formula & symmetry & system & measured & method & remark & calculated band gap [eV] \\
\hline
Al4NP3 & Amm2 & - & - & r²SCAN & doubtful: the gap is so narrow that the bands may be crossed or inverted & 0.10 \\
Mg$_{5}$CdS$_{3}$Se$_{3}$ & Pmm2 & - & - & WC & - & 1.03 \\
CsAg2Br3 & Immm & - & - & HSE & - & 2.74 \\
ZnC$_{4}$H$_{4}$S$_{4}$ & C2 & - & - & DD-PBE0 & - & 4.22 \\
Zr3N2 & R-3m & +2.4% uniaxial strain along [1-100], other dimensions held & - & HSEsol & - & 0.00 \\
Pb$_{4}$SnSTe$_{4}$ & R$\bar{3}$m & under biaxial strain of +2% in the (10$\bar{1}$0) plane & - & optB88-vdW & - & 0.28 \\
WRu3Si2 & P4/mmm & - & - & HISS & - & 0.00 \\
MgSiO$_{3}$ & C2/m & - & MgSiO3 (enstatite, Pbca): band gap 8.8 eV (300 K, normal-incidence specular reflectance) & GGA-PBEsol & - & 4.51 \\
trigonal BaSi2 & P-3m1 & +1.2% uniaxial strain along [0001] & unstrained BaSi2 (orthorhombic): band gap 1.3 eV (polycrystal, resistivity vs temperature) & GGA-PBEsol & - & 0.00 \\
tetragonal SiS2 & I-42d & - & - & B1WC & - & 4.20 \\
ordered Sc$_{0.75}$Ga$_{0.25}$N & Pmmm & +2.4% (010) biaxial strain, out-of-plane dimension fixed & - & HSE & - & 1.62 \\
ordered Hf$_{0.75}$Zr$_{0.25}$N & Cmmm & - & - & GGA-PBEsol & - & 0.00 \\
AgAuN4Te2 & P-1 & - & - & HSE06+D3(BJ) & - & 0.77 \\
YSc2In3Te4S2 & C2 & - & - & HLE17 & - & 1.10 \\
Cs$_{3}$H$_{2}$F & Immm & - & - & DFT-LDA & - & 2.34 \\
ordered Hf$_{0.5}$Ti$_{0.5}$Ge$_{2}$ & Amm2 & under biaxial strain of -1.2% in the (001) plane & - & HSE & - & 0.00 \\